DFT results

Mg2CdB2 (R-3m) by r²SCAN+rVV10 → net magnetic moment 0.00 μB per atom
Re4Al7Ge (P3212) by DFT-r2SCAN → spin polarisation of the current, negative for the minority spin -9 %, lowest plasma frequency of any direction 1.54 eV, highest plasma frequency of any direction 2.78 eV, resistivity times mean free path 23.7 10⁻¹⁶ Ω m², resistivity times mean free path, along the best axis 13.8 10⁻¹⁶ Ω m², resistivity times mean free path, along the worst axis 36.8 10⁻¹⁶ Ω m²
ordered CdSb0.5As0.5 (111) surface (Pca21) by r²SCAN+rVV10 → surface energy 0.59 J/m²
LaCd2ZnP3 (Cmcm), temperature: 300 by Boltzmann equation in the hybrid HSE06 → mean lattice thermal conductivity at 300 K by the Boltzmann equation in HSE06 5.22 W/(m K), lattice thermal conductivity in its worst direction at 300 K by the Boltzmann equation in HSE06 1.56 W/(m K), ratio of the best direction's lattice thermal conductivity to the worst's at 300 K by the Boltzmann equation in HSE06 4.50, mean width of the phonons, as a share of their frequency, at 300 K by the Boltzmann equation in HSE06 2.34 %, share of the lattice thermal conductivity that is tunnelling between modes at 300 K by the Boltzmann equation in HSE06 2.26 %